Simulation summary

- interstitial N in the subsurface of Si-terminated tetragonal WSi₂(112), the most weakly bound atom of an adsorbed layer of 4.8 N atoms/nm² (4 per cell), with the others left on the surface, most stable site up to 2.15 Å deep: rev-vdW-DF2 wavenumber ν̃ of the lowest of three localised nitrogen vibrations in a static lattice 355 1/cm, middle of the three vibrational frequencies of N (host atoms fixed) 407 1/cm, N vibrational frequency (highest of three modes, frozen lattice) 788 1/cm
- saddle-point configuration for an inward N hop at the (Al,Rh)-terminated RhAl(110) surface, 1.3 N atoms/nm², between its most stable site on the surface and that up to 2.15 Å deep: rev-vdW-DF2 frozen-host vibration frequency of the nitrogen atom for the softer of its two modes transverse to the path 580 1/cm, larger of the two nitrogen normal-mode frequencies transverse to the reaction path with the host immobilized 665 1/cm
- TS geometry for migration of atomic nitrogen into Ru(101̄1), 1.5 N atoms/nm², between its most stable site up to 2.15 Å deep and that 2.15 to 4.3 Å deep: rev-vdW-DF2 frozen-host vibration frequency of the nitrogen atom for the softer of its two modes transverse to the path 754 1/cm, larger of the two nitrogen normal-mode frequencies transverse to the reaction path with the host immobilized 788 1/cm